Calculated properties

At the TASK level, cristobalite-type germanium dioxide (P4_12_12, tetragonal) shows a TASK-calculated energy separation between the lowest direct gap and the fundamental gap of 0.00 eV.
At the TASK level, HfTa2Fe2CuInSb2 (Imm2, orthorhombic) shows a TASK-calculated energy separation between the lowest direct gap and the fundamental gap of 0.35 eV.
According to TASK, inverse spinel magnesium aluminate (P4_122, tetragonal) has a TASK-calculated energy separation between the lowest direct gap and the fundamental gap of 0.00 eV.
At the TASK level, LaSmGaAlO6 (Pc, monoclinic) (remark: 4f levels left out) shows a TASK-calculated energy separation between the lowest direct gap and the fundamental gap of 0.08 eV.
According to TASK, Ti3V5Co8Cu3Si8 (Pmm2) has a TASK-calculated energy separation between the lowest direct gap and the fundamental gap of 0.11 eV.
At the TASK level, SrNd2Ga2O7 (Cmcm, orthorhombic) (remark: 4f levels left out) shows a TASK-calculated energy separation between the lowest direct gap and the fundamental gap of 0.00 eV.
According to TASK, Ba3PtO4 (I4/mmm) has a TASK-calculated energy separation between the lowest direct gap and the fundamental gap of 0.04 eV.
At the TASK level, LiBaGa3N4 (P4_2/m, tetragonal) shows a TASK-calculated energy separation between the lowest direct gap and the fundamental gap of 0.00 eV.
At the TASK level, Zr2TeO6 (P21/c) shows a TASK-calculated energy separation between the lowest direct gap and the fundamental gap of 0.12 eV.